quartz (O2Si) (P3221, trigonal), substitutional hafnium on the silicon site complexed with the fluorine interstitial | HSE06 (remark: the host may rearrange around Hf_Si–F_i(0); Hf_Si–F_i can rearrange into a lower defect; F_i can rearrange into a lower defect) | E_bind (Hf_Si⁰ + F_i⁰ → (Hf_Si–F_i)⁰, positive = bound) 0.81 eV
baddeleyite-type HfO2, substitutional niobium on the hafnium site complexed with substitutional scandium on the hafnium site | PBE0 | E_bind (Nb_Hf⁺ + Sc_Hf⁰ → (Nb_Hf–Sc_Hf)⁺, positive = bound) 0.10 eV | E_bind (Nb_Hf⁺ + Sc_Hf⁻ → (Nb_Hf–Sc_Hf)⁰, positive = bound) 0.30 eV | E_bind (Nb_Hf⁰ + Sc_Hf⁻ → (Nb_Hf–Sc_Hf)⁻, positive = bound) 0.05 eV | E_bind (Nb_Hf⁻ + Sc_Hf⁻ → (Nb_Hf–Sc_Hf)²⁻, positive = bound) -0.17 eV
sapphire (Al2O3), substitutional carbon on the oxygen site complexed with substitutional nitrogen on the oxygen site | HSE06 | E_bind (C_O⁰ + N_O⁰ → (C_O–N_O)⁰, positive = bound) 2.22 eV
4H-CSi, silicon divacancy | HSE06 (remark: v_Si–v_Si(0) can rearrange into a lower defect; v_Si can rearrange into a lower defect) | E_bind (V_Si⁰ + V_Si⁰ → (V_Si–V_Si)⁰, positive = bound) 0.51 eV
β-Ga2O3 (C2/m, monoclinic), substitutional carbon on the oxygen site complexed with substitutional fluorine on the oxygen site | r²SCAN (remark: C_O–F_O(+6) may not be converged; C_O(+5) may not be converged) | E_bind (C_O⁵⁺ + F_O⁺ → (C_O–F_O)⁶⁺, positive = bound) -1.23 eV
monoclinic hafnium zirconium oxide (HfZrO4) (Pc, monoclinic), substitutional aluminum on the hafnium site complexed with substitutional tantalum on the hafnium site, ordered alloy | r²SCAN (remark: the host may rearrange around Al_Hf–Ta_Hf(+2); the host may rearrange around Al_Hf(+1)) | E_bind (Al_Hf⁺ + Ta_Hf⁺ → (Al_Hf–Ta_Hf)²⁺, positive = bound) 0.13 eV
monoclinic ZrO2 (P21/c), Ca on Zr's site next to Ge on Zr's site | r²SCAN | E_bind (Ca_Zr²⁻ + Ge_Zr⁰ → (Ca_Zr–Ge_Zr)²⁻, positive = bound) 0.41 eV | E_bind (Ca_Zr²⁻ + Ge_Zr²⁻ → (Ca_Zr–Ge_Zr)⁴⁻, positive = bound) -0.43 eV